Y2TaBiO8 (I-4m2)
functional: HSE06
computed electronic band gap: 3.50 eV

Mn-Zn-Ga compound Mn₃Zn₂Ga₂ (C2/m)
functional: HSE06
computed electronic band gap: 0.00 eV

Pd-Au-In compound Pd₈AuIn₂ (C2/m), (100)-oriented surface, thickness t = 13.4 Å
functional: HISS
computed electronic band gap: 0.00 eV

CuO₂SSr₂ (Immm)
functional: MS-PBEl
computed electronic band gap: 0.00 eV

Sc-Ag-Ga compound Sc₃Ag₂Ga₄ (C2/m), (001)-oriented surface, thickness t = 7.3 Å
functional: r2SCAN
computed electronic band gap: 0.00 eV

AsCuOTh (100) surface (P4/nmm), thickness t = 7.9 Å
functional: r2SCAN
remark: doubtful: the gap is so narrow that the bands may be crossed or inverted
computed electronic band gap: 0.12 eV

Al-Co-Cu compound Al₂CoCu₂ (Fmmm)
functional: TM
computed electronic band gap: 0.00 eV

As₅BGa₂In₂ (100) surface (I4̄m2), thickness t = 5.9 Å
functional: HISS
remark: doubtful: so small a gap may close between the k-points
computed electronic band gap: 0.02 eV